Calculated properties

[r²SCAN on HSE06 geometries] zinc blende GaAs, B(Ga)–V(As) complex, charge 0, spin 1/2, about Cs symmetry, nucleus: As with 4 Ga at 2.45 to 2.46 Å, 5.87 Å from the atom with the most spin, mean of 2 alike (remark: this charge is never the stable one): ⁷⁵As NQCC = 10.0 MHz, N↑ − N↓ in the atom's Voronoi cell = 0.021 electrons